DFT results

Compound  Space group  Functional  Shear modulus [GPa]  Young's modulus of elasticity [GPa]  Poisson ratio  Crystal density [g cm⁻³]  Bulk modulus [GPa]  Universal anisotropy
cubic Ca3Co4Ge4  I-43m, No. 217  DFT (r2SCAN)  47.5  119  0.26  5.58  81.8  0.08